wurtzite GaN doped with 8.33% Gd on the cation sites, fully relaxed, single Ga₄₄Gd₄N₄₈ SQS, single domain; LDA (remark: not checked against measurements); e33 piezoelectric coefficient: 1.09 C/m²; e31 piezoelectric coefficient: -0.52 C/m²; e15 piezoelectric coefficient: -0.33 C/m²; e31,f: -0.89 C/m²
gaseous ZrHCl⁻, doublet, anion of: chlorohydridozirconium; ωB97M-V//ωB97X-D3(BJ); quartet–doublet electronic energy gap (EQ − ED): 0.28 eV
bare Nb(110), etch step SF6(g) → 5 F (each on 3 Nb) + SF (on 3 Nb) (SF6 breaking its S-F bond), 1.23 nm² cell; rev-vdW-DF2//r2SCAN+rVV10 (remark: not checked against measurements); adsorption energy of the reactant in the initial state, negative when bound: -0.18 eV; ΔE from the separated reactants to the product: -15.03 eV
amorphous InGaZnO4 (cooled at 3 K/ps), In atom (neighbours O at 2.05, 2.07, 2.10 and 2.20 Å; nearest metal Ga at 2.98 Å; 2.12 Å from the defect) at an O vacancy (charge +1; the missing O was bonded to 2 In, 1 Ga and 1 Zn; nearest metals Ga at 1.6 Å, Zn at 2.0 Å, In at 2.1 Å, In at 2.5 Å and Zn at 3.3 Å); r2SCAN (remark: a learned potential made the glass; this form is never the stable one in HSE06); s-orbital spin population in the atom's PAW sphere: 0.013 electrons; p component of the local spin magnetization in the PAW sphere: 0.025 electrons; atomic d spin population ρd within the PAW radius: 0.013 electrons
H adsorbed on clean Si(100)-p(2×2) with tilted dimers, 10.2 atoms/nm², A = 1.18 nm² per surface cell; HSE06//r2SCAN+rVV10 (remark: a rebuilt layer, which a real surface needn't reach; r2SCAN+rVV10 missed its lab check on level shifts); energy of the slab's highest occupied electronic state, with the vacuum level at zero: -5.50 eV; conduction band edge position of the slab vs. vacuum: -3.56 eV
O-precovered Ru(0001) (0.25 ML, hcp sites, 2×2), surface O atom (bonded to 2 Ru, and to Si of the adsorbate; 0.5 Å above the adsorbate-free surface's top heavy atom) beside reacted SiMe2Cl2 (split into C2H6ClSi (on O and Ru) and Cl (on Ru)), θ = 0.99 nm⁻²; RPBE ΔSCF on r2SCAN+rVV10 geometries (remark: its lab check passed, but had no case like this; other products may be lower); O 1s core-level binding energy relative to EF (calibrated against one experimental peak): 530.60 eV
first transition state in the aqueous oxidation of the Si-Si bond of SiH2(OH)-SiH3 (a cluster model of silicon) by HO2⁻, 3 further explicit waters, etchant at 1 mol/L, multistep oxidation; at this point: Si-O forms; ωB97M-V/SMD//B3LYP-D4; Si–Si(leaving group) Wiberg bond index: 0.94; IAO atomic charge at the Si centre: 0.88 e; charge of the departing Si atom in the intrinsic atomic orbital basis: 0.32 e; forming-bond Si–O Wiberg index: 0.19
reaction Rh(cod)(Cp)* → Rh(cyclo[CH2CH2CHCHCH2CHCHCH])(Cp)* + H* on Rh(211), cod: 1,5-cyclooctadiene; RPBE//rev-vdW-DF2; Ea,app (from the gas-phase reactant): 0.71 eV